r2SCAN predicts that asymmetric coincidence-site-lattice GB in bcc W, Σ = 75, 52.2°, (3 -4 0)/(2 -11 10), with C interstitial (number 17 of 135 candidate sites, most stable first, ranked by a machine-learned force field, solute areal density 0.66 nm⁻²) (remark: not checked against measurements) has a ΔE_seg (reference: solute at its most stable site in bulk W, negative = favourable) of -2.28 eV.